Calculations on Cu2ZnGeTe2S2 [C2] with r²SCAN yield a computed Kane energy at the minimum direct band gap of 2.23 eV.
With r²SCAN, we obtain for BPSi₂ [P222₁] a computed Kane energy at the minimum direct band gap of 0.02 eV.
Calculations on Gd₂O₅Ti [Pnma] with r²SCAN+U yield a computed Kane energy at the minimum direct band gap of 0.36 eV, a computed absorption onset relative to the band gap of 0.18 eV, a birefringence at 589 nm of 0.022 and a n(589 nm) of 2.18.
Calculations on chalcostibite copper antimony disulphide (gap: G0W0, wavelength: 589, thickness: 30) with r²SCAN+rVV10 yield a computed Kane energy at the minimum direct band gap of 0.14 eV.